First-principles data

cubic Nd<sub>2</sub>Pt<sub>2</sub>O<sub>7</sub> (space group Fd-3m, cubic) by HSE06 (remark: without spin-orbit coupling) → N<sub>v</sub>*K* (electrons, HSE06) 2, effective mass m* of electrons along the axis of smallest mass from the HSE06 hybrid functional 0.92 m_0, HSE06 conduction-band effective mass in the heavy-mass direction 0.92 m_0, smallest HSE06 direct gap between the first and second conduction bands near the band edge 0.00 eV, assured Fermi surface complexity factor for electrons from HSE06 2, assured electron density-of-states effective mass (HSE06) 1.44 m_0
hexagonal YHf<sub>3</sub>N<sub>4</sub> (space group P6<sub>3</sub>/mmc, hexagonal), B<sub>i</sub> center by r²SCAN (remark: with one N atom pushed out of its site) → binding energy of an extra boron atom to the host lattice -2.83 eV, relaxation volume Ω<sub>rel</sub> of an interstitial boron atom 14.8 Å³